Simulation summary

| Formula | Space group | Case | Method | Remark | Length of the most stretched Ti–N bond at 10% tensile strain [Å] | Length of the most stretched Ti–N bond at 12.5% tensile strain [Å] | Length of the most stretched Ti–N bond at 15% tensile strain [Å] | Length of the most stretched Ti–N bond at 17.5% tensile strain [Å] | Length of the most stretched Ti–N bond at 20% tensile strain [Å] |
|---|---|---|---|---|---|---|---|---|---|
| TiN | Fm-3m | under a constant hydrostatic pressure of 4 GPa, in tension along [100], other stresses relaxed, stress and strain counted from the hydrostatic state | r²SCAN | past the first instability in r2SCAN | 2.317 | 2.370 | 2.422 | 2.475 | 2.528 |